Calculated properties

α-Al₂O₃, antimony substitutional on aluminum (Sb_Al); DFT (r2SCAN); unpaired-spin count for q = +2 0.0; unpaired-spin count for q = 0 0.0; unpaired-spin count for q = -1 1; unpaired-spin count for q = -2 0.0; unpaired-spin count for q = -4 0.0; Sb local moment for q = -1 (PAW sphere) 0.40 μ_B
BN [F-43m], Cu on B's site; DFT (r2SCAN) (remark: the spin is unsure); unpaired-spin count for q = +1 3; unpaired-spin count for q = 0 2; unpaired-spin count for q = -1 1; unpaired-spin count for q = -2 0.0; Cu local moment for q = +1 (PAW sphere) 0.88 μ_B; Cu local moment for q = 0 (PAW sphere) 0.75 μ_B